Calculated properties

| Compound | Symmetry | System | Method | Remark | Result |
|---|---|---|---|---|---|
| HoPO4 | I41/amd | - | r2SCAN+rVV10 | - | crystal density 6.17 g/cm³; E$_{compound}$ − E$_{competing}$ phases -210 meV/atom |
| orthorhombic strontium hafnium sulfide (SrHfS$_3$) | Pnma | - | HSE06+D3 | - | total magnetic moment per atom 0.00 Bohr magnetons per atom |
| tetragonal Cu$_4$HfTe$_4$ | I$\bar{4}$2m | temperature: 300 | PET-OMAD, anharmonic (SCPH), on a structure that the potential relaxed and DFT didn't | - | anharmonicity measure σ^A at 300 K without zero-point motion (SCPH, machine-learned potential) 0.27 |
| monoclinic NaAu$_3$O$_4$ | P2$_1$/c | - | r2SCANh | - | V/N 14.2 Å3/atom |
| orthorhombic SrPdSnSb | Cmcm | (131) surface | r2SCAN+rVV10 | - | E$_{surf}$ 0.71 J/m^2 |
| tetragonal NiTiTeO6 | P4_2nm, No. 102 | temperature: 300, mass of: Te, mass: 53.0 | Boltzmann equation in r2SCAN+U, with Te's mass set to 53 | without scattering by spins | b-axis κ$_L$ at 300 K (r2SCAN+U, phonon BTE, one element's mass altered) 17.22 W/mK; c-axis lattice thermal conductivity at 300 K from the Boltzmann transport equation in r2SCAN+U with the atomic mass of one element modified 18.61 W/mK |
| LaMn2Si2 | I4/mmm | (104) surface | r2SCAN meta-GGA | - | E$_{surf}$ 1.31 J/m^2 |
| rhombohedral PbMg(CO$_3$)$_2$ | R$\bar{3}$ | - | r2SCAN+rVV10 | - | crystal density 5.11 g/cm³; E$_{compound}$ − E$_{competing}$ phases 1 meV/atom; E$_{coh}$ 5.62 eV/atom |
| tetragonal AgMg$_2$GaSe$_4$ | I$\bar{4}$2m | - | r2SCAN meta-GGA | - | lattice thermal conductivity along the most conductive direction at 300 K (BTE, r2SCAN) 2.61 W/mK |
| tetragonal copper tantalum selenide (Cu$_3$TaSe$_4$) | I$\bar{4}$2m | - | r2SCAN, of the electrons alone, at long wavelengths | - | optical birefringence 0.090; refractive index (RI) 3.539 |
| trigonal Li$_3$LaAs$_2$ | P$\bar{3}$m1 | (01$\bar{1}$1) surface | r2SCAN+rVV10 | - | E$_{surf}$ 0.75 J/m^2 |
| Sb4AsTe7 | P-3m1 | - | r2SCAN+rVV10, from the Fermi surface | - | average plasma frequency 2.12 eV |
| rhombohedral KSmS$_2$ | R$\bar{3}$m | - | r2SCAN meta-GGA | 4f moments left out | total magnetic moment per atom 0.00 Bohr magnetons per atom |
| wadeite-type Rb$_2$TiSi$_3$O$_9$ | - | temperature: 300, mass of: Rb, mass: 10.0 | Boltzmann equation in r2SCAN, with Rb's mass set to 10 | - | κ$_l$,avg (300 K, BTE, r2SCAN, mass of one element modified) 3.69 W/mK; lattice thermal conductivity along the most conductive direction at 300 K (BTE, r2SCAN, atomic mass of one element changed) 4.81 W/mK; smallest principal component of the lattice thermal conductivity tensor at 300 K from the Boltzmann transport equation with r²SCAN and a modified mass for one element 3.13 W/mK; ratio of maximum to minimum directional lattice thermal conductivity at 300 K from the Boltzmann transport equation with r2SCAN and an altered atomic mass for one element 1.54; r2SCAN BTE isotope-pure κ$_{ph}$ at T = 300 K, averaged over directions, with one element assigned a different mass 3.71 W/mK; r²SCAN BTE mode-averaged phonon linewidth normalized by frequency at 300 K with mass substitution on one element 2.23 % |
| triclinic SrAs$_2$S$_4$ | P1 | - | HSE06 hybrid DFT | - | calculated minimum direct energy gap 2.19 eV |
| Rb3InBi2 | Ibam | - | r2SCAN meta-GGA | - | E$_f$ -0.50 eV/atom |